DFT results

compound & case & functional & remark & E$_{a}$ from the adsorbed state [eV] & transition-state energy relative to the separated reactants [eV] & ΔE$_{r}$ for forming the adsorbed products from the non-interacting reactants [eV] \\
\hline
O-MoO$_{2}$Br*-bearing amorphous HfO$_{2}$ surface with 6.7 OH per nm², made by O-H* + MoO$_{2}$Br$_{2}$ → O-MoO$_{2}$Br* + HBr & reaction MoO2Br* + H2 → MoHOBr(OH)*, 1.19 nm² supercell & optB88-vdW//r2SCAN+rVV10 & not checked against measurements; one patch of a glass that a learned potential made & 1.53 & 1.39 & 0.53 \\